[BEEF-vdW] intermetallic IrRh2Co3Ni2 (C2/m, no. 12): net magnetization = 0.98 Bohr magnetons per atom
[MS2] FeAu2Zn (Fm-3m): net magnetization = 0.76 Bohr magnetons per atom